Computed values

Ta₂O₅ (amorphous, 4.7 surface OH per nm²), surface O atom (bonded to 2 Ta, and to Zr of the adsorbate; 1.6 Å below the adsorbate-free surface's top heavy atom) beside the adsorbed product of the step O-H* + Zr(NEtMe)4 → O-Zr(NEtMe)3* + HNEtMe, θ = 0.79 nm⁻² / r²SCAN+rVV10 (remark: one small patch, and a learned potential made the glass; the surface is metastable, as it has a lower form; the product may have lower forms) / distance from O to its nearest bonded Ta neighbour: 2.00 Å / largest bond length d(O–Ta): 2.05 Å / O(surface)-Zr(adsorbate) bond distance: 2.35 Å